DFT results

Sr$_{2}$Zn$_{6}$Ga$_{3}$, film with its surfaces parallel to the (10$\bar{1}$0) planes, about 13 Å thick (on the ordered crystal's own axes), with In for the outermost Ga by SOGGA => WF 3.44 eV